Calculated properties

orthorhombic HgZn₂O₃ [Fdd2], cadmium incorporated on the zinc sublattice (site 1 of 3), on 1 of 8 sublattice sites by optPBE-vdW (remark: doubtful: it includes the strain energy of another functional's geometry) -> substitution energy E_sub 0.8 eV
tetragonal Mg₃Sc₄Cu [P4/mmm], cadmium incorporated on the magnesium sublattice (13-fold site), on 1 of 12 sublattice sites by r2SCAN+D3(BJ) -> substitution energy E_sub -0.6 eV
C40 TaSi2 [P6422], Re substituting for Ta, 1 in 18 by HSE06 hybrid DFT (remark: doubtful: it includes the strain energy of another functional's geometry) -> substitution energy E_sub 0.7 eV
rhombohedral KCd₄As₃ [R-3m], selenium incorporated on the arsenic sublattice (8-fold site), on 1 of 12 sublattice sites by MS-PBEl (remark: doubtful: it includes the strain energy of another functional's geometry) -> substitution energy E_sub -0.2 eV
tetragonal UFe₂Si₂ [I4/mmm], manganese incorporated on the iron sublattice, on 1 of 10 sublattice sites by DFT-LDA (remark: doubtful: it includes the strain energy of another functional's geometry) -> substitution energy E_sub 0.5 eV
orthorhombic Sc₃InN₄ [Cmmm], zirconium incorporated on the scandium sublattice (site 3 of 3), on 1 of 12 sublattice sites by r2SCAN-L (remark: doubtful: it includes the strain energy of another functional's geometry) -> substitution energy E_sub 0.4 eV
cubic Ru₉Zn₇Sb₈ [Fm-3m], indium incorporated on the zinc sublattice (8-fold site), on 1 of 7 sublattice sites by r2SCAN meta-GGA -> substitution energy E_sub 0.9 eV
ZnIn3AsSe4 [P1], Cd substituting for In (site 2 of 3), 1 in 12 by r2SCAN meta-GGA -> substitution energy E_sub 1.2 eV
clinopyroxene magnesium metagermanate [C2/c], boron incorporated on the germanium sublattice, on 1 of 8 sublattice sites by TM (remark: doubtful: it includes the strain energy of another functional's geometry) -> substitution energy E_sub 0.7 eV
orthorhombic HfZr₃Bi₄ [Pmmn], arsenic incorporated on the bismuth sublattice (site 1 of 3), on 1 of 16 sublattice sites by PET-OMat-S (machine-learned potential) (remark: doubtful: it relaxed to a cell whose proportions differ from the given one's by over 8%) -> substitution energy E_sub -1.2 eV
ilmenite-type zinc tin trioxide [R-3], rhenium incorporated on the zinc sublattice, on 1 of 8 sublattice sites by HSE06 hybrid DFT -> substitution energy E_sub 3.5 eV
rock-salt columbium carbide [Fm-3m], nitrogen incorporated on the carbon sublattice, on 1 of 27 sublattice sites by DFT (PBEsol) (remark: doubtful) -> substitution energy E_sub -1.3 eV
orthorhombic La₂Pt₃GaSi₄ [C222], strontium incorporated on the lanthanum sublattice, on 1 of 6 sublattice sites by PET-OMAD-S (machine-learned potential) -> substitution energy E_sub 1.0 eV
Pb3Cd3S4Se2 [Cm], In substituting for Cd (next to 4 S), 1 in 9 by PET-OMat-S (machine-learned potential) -> substitution energy E_sub 0.4 eV
hexagonal Ti₃Se₄ [P6₃/m], nitrogen incorporated on the selenium sublattice (6-fold site), on 1 of 16 sublattice sites by r2SCAN meta-GGA -> substitution energy E_sub 0.7 eV
cotunnite hafnium(IV) oxide [Pnma], rhenium incorporated on the hafnium sublattice, on 1 of 8 sublattice sites by r2SCAN+D3(BJ)-ATM -> substitution energy E_sub 8.4 eV
monoclinic Sn₂Ge₃Si₇ [Pm], carbon incorporated on the germanium sublattice (site 2 of 3), on 1 of 6 sublattice sites by PET-OMAD-S (machine-learned potential) -> substitution energy E_sub 1.5 eV
rhombohedral ScZrN₂ [R-3m], arsenic incorporated on the nitrogen sublattice, on 1 of 14 sublattice sites by DFT-LDA (remark: doubtful: it includes the strain energy of another functional's geometry) -> substitution energy E_sub 5.1 eV
trigonal Ga₃Al₅N₇P [P3m1], cadmium incorporated on the aluminum sublattice (site 1 of 5), on 1 of 15 sublattice sites by r2SCAN meta-GGA (remark: doubtful) -> substitution energy E_sub 3.7 eV
hexagonal PdCoGe [P-62m], iron incorporated on the cobalt sublattice, on 1 of 9 sublattice sites by DFT (PBEsol) (remark: not the ground state) -> substitution energy E_sub -0.1 eV
tetragonal Ti₄AuIn₃ [P4/mmm], zinc incorporated on the indium sublattice (site 2 of 2), on 1 of 12 sublattice sites by r2SCAN+SOC (remark: doubtful: it includes the strain energy of another functional's geometry) -> substitution energy E_sub 0.2 eV
cubic boron monoarsenide [F-43m], gallium incorporated on the boron sublattice, on 1 of 16 sublattice sites by r2SCAN meta-GGA (remark: doubtful) -> substitution energy E_sub 0.8 eV
tetragonal tetrapotassium decachloro-μ-oxodiruthenate [I4/mmm], selenium incorporated on the chlorine sublattice (1-fold site), on 1 of 20 sublattice sites by r2SCAN meta-GGA -> substitution energy E_sub 1.9 eV
NbMo5Pt2 [P-4m2], Pd substituting for Pt, 1 in 8 by rVV10 (remark: doubtful: it includes the strain energy of another functional's geometry) -> substitution energy E_sub 0.7 eV